Computed values

1. elementary step cyclo[C(CH)CCCCHCH]* + O* -> cyclo[C(C)CCCCHCH]* + OH* on the Ru(10-15) surface: optB88-vdW//rev-vdW-DF2 (remark: not checked against measurements) reaction energy with each species adsorbed separately 0.44 eV
2. the reaction Al(CH3)2Br* → Al(CH3)2* + Br* on Mo(111): r2SCAN+rVV10//rev-vdW-DF2 (remark: this method puts whole depositions too far uphill) reaction energy with each species adsorbed separately -0.31 eV
3. amorphous SiO2 with 4.1 OH per nm², reaction O-H* + HfCp(NMe2)3 → O-Hf(C5H5)(NMe2)2* + HNMe2 (HfCp(NMe2)3 = (cyclopentadienyl)tris(dimethylamido)hafnium) at a full inhibitor layer of trimethoxy(phenyl)silane (bound by SiPh(OMe)3 + H* → SiC8H11O2* + CH4O; 2.1 per nm²), 1.45 nm² cell: optB88-vdW//r2SCAN+rVV10 (remark: not checked against measurements; one patch of a glass that a learned potential made; the slab has a lower form) reaction energy before product desorption, relative to the separated reactants -0.08 eV, overall energy change of reaction from isolated reactants to isolated products -0.29 eV